First-principles data

compound; space group; system; functional; result
triclinic Zn-Ga-Al compound Zn2Ga2Al3; No. 2; v_Al^× defect (next to 6 Al, 3 Ga and 3 Zn), 28-atom cell, μi = μi(pure element); DFT-r2SCAN; defect formation energy 0.3 eV
orthorhombic Hf-Ti-Ga compound HfTi5Ga6(001) slab; No. 71; 11.9 Å slab; DFT-PBEsol; surface energy 1.7 J/m2